First-principles data

Formula	System	Functional	Remark	Formation energy (charge +1) [eV]	Formation energy (charge -1) [eV]
N on O's site in amorphous In-Zn oxide (In:Zn = 2:1)	at an O site originally bonded to Zn at 1.98 Å, In at 2.12 Å, In at 2.12 Å, In at 2.59 Å, Fermi level at the conduction band minimum, against ½N2 and ½O2	HSE06	a learned potential made the glass; not checked against measurements, and a related check on crystals missed; one site in one model	5.31	4.30